According to HSEsol, AlCdN₃Si (space group #4) has a calculated Eg of 3.35 eV.
According to HSE06, CaZnGa2 (space group R-3m) has a calculated Eg of 0.00 eV.
At the PBEsol level, chalcopyrite zinc tin nitride (biaxial ε∥ = +0.5%, (001) plane) shows a calculated Eg of 0.00 eV.
According to SCAN+rVV10, CdZr (space group P4/nmm) has a calculated Eg of 0.00 eV.